Calculated properties

Q: What does DFT-HSE06 give for a Ta2CoAl3(10-10) slab (P6_3/mmc) (4.4 Å film)?
A: The density of states within about 0.2 eV of the Fermi energy is 0.459 states/eV per atom, the electron spin polarization in an energy window around E_F is 13.77 % and the highest spin moment of any atom is 1.354 Bohr magnetons.

Q: What does DFT-HSE06 give for a Ba4Sr2Ca3(100) slab (C2/m) (9.4 Å film) (remark: doubtful)?
A: The density of states within about 0.2 eV of the Fermi energy is 1.295 states/eV per atom.

Q: What does rMS-RPBEl give for a Ti5CN4(110) slab (I4/mmm) (8.4 Å film)?
A: The density of states within about 0.2 eV of the Fermi energy is 0.391 states/eV per atom.

Task: estimate the DFT-HSE06 result for a Sc2Pd3Sn2(11-20) slab (R3m) (11.3 Å film).
Answer: density of states within about 0.2 eV of the Fermi energy 0.500 states/eV per atom

Q: What does DFT-PBEsol give for a Ti4Mo(010) slab (P2_1/m) (4.4 Å film)?
A: The density of states within about 0.2 eV of the Fermi energy is 1.399 states/eV per atom.

Q: What does DFT-PBEsol give for MnFe3Co3 (R3m)?
A: The density of states within about 0.2 eV of the Fermi energy is 1.361 states/eV per atom, the electron spin polarization in an energy window around E_F is -21.24 % and the highest spin moment of any atom is 1.833 Bohr magnetons.

Q: What does v2-sregTM give for the (100) surface of HfRhPtIn (I-4m2) (6.3 Å film)?
A: The density of states within about 0.2 eV of the Fermi energy is 0.796 states/eV per atom.

Task: estimate the HSEsol result for a BaIrO3(10-10) slab (P6_3mc) (9.9 Å film).
Answer: density of states within about 0.2 eV of the Fermi energy 0.302 states/eV per atom

Task: estimate the r2SCAN+D4+SOC result for an Ag3Te(100) slab (I4/mmm) (10.7 Å film).
Answer: density of states within about 0.2 eV of the Fermi energy 0.155 states/eV per atom

Task: estimate the DFT-PBEsol result for a LaSnSe(100) slab (I4/mmm) (4.2 Å film).
Answer: density of states within about 0.2 eV of the Fermi energy 0.767 states/eV per atom

Task: estimate the r2SCAN+rVV10+SOC result for a BaIr2As2(100) slab (I4/mmm) (4.0 Å film).
Answer: density of states within about 0.2 eV of the Fermi energy 0.881 states/eV per atom

Q: What does DFT-r2SCAN give for a (110) slab of Sn3AsTe2 (about 12 Å thick (on the ordered crystal's own axes), with Ti for the outermost Sn) (remark: doubtful)?
A: The density of states within about 0.2 eV of the Fermi energy is 0.316 states/eV per atom.

Q: What does DFT-r2SCAN give for a ZrTa3Al2C2(11-20) slab (P3m1) (7.8 Å film)?
A: The density of states within about 0.2 eV of the Fermi energy is 0.494 states/eV per atom.

Q: What does DFT-HSE06 give for a BaMg2Si2(100) slab (I4/mmm) (9.2 Å film)?
A: The density of states within about 0.2 eV of the Fermi energy is 0.203 states/eV per atom.

Q: What does DFT-r2SCAN give for a TiNiSi2(100) slab (P4/nmm) (10.7 Å film)?
A: The density of states within about 0.2 eV of the Fermi energy is 0.661 states/eV per atom.

Task: estimate the DFT-r2SCAN result for a CaPdBi(100) slab (Pnma) (14.8 Å film).
Answer: density of states within about 0.2 eV of the Fermi energy 0.433 states/eV per atom

Q: What does DFT-PBEsol give for a NbAu(110) slab (P4/mmm) (12.0 Å film)?
A: The density of states within about 0.2 eV of the Fermi energy is 0.949 states/eV per atom.

Q: What does DFT-HSE06 give for a SrZnGa2(010) slab (Cmcm) (10.6 Å film) (remark: doubtful)?
A: The density of states within about 0.2 eV of the Fermi energy is 0.280 states/eV per atom.

Task: estimate the DFT-r2SCAN result for Ti3Nb2Ru5 (P2/m).
Answer: density of states within about 0.2 eV of the Fermi energy 0.621 states/eV per atom

Task: estimate the HSE12s result for a Fe4Pt3Pd2(100) slab (C2/m) (8.0 Å film).
Answer: density of states within about 0.2 eV of the Fermi energy 0.306 states/eV per atom and highest spin moment of any atom 3.667 Bohr magnetons

Q: What does HSE06+D3(BJ) give for a 2D slab of VSn2Se6 (R-3) (1 layer) (remark: not the ground state; doubtful)?
A: The density of states within about 0.2 eV of the Fermi energy is 0.249 states/eV per atom.

Q: What does r2SCAN+SOC give for an Ir3Rh(111) slab (Pm-3m) (13.2 Å film) (remark: doubtful)?
A: The density of states within about 0.2 eV of the Fermi energy is 1.076 states/eV per atom.

Task: estimate the DFT-HSE06 result for a (10-10) slab of Ti3Pd3Ge2Si (about 11 Å thick (on the ordered crystal's own axes)).
Answer: density of states within about 0.2 eV of the Fermi energy 0.455 states/eV per atom

Q: What does DFT-PBEsol give for a Sc3Rh2PdGa3(10-10) slab (P-62m) (18.6 Å film) (remark: doubtful)?
A: The density of states within about 0.2 eV of the Fermi energy is 0.677 states/eV per atom.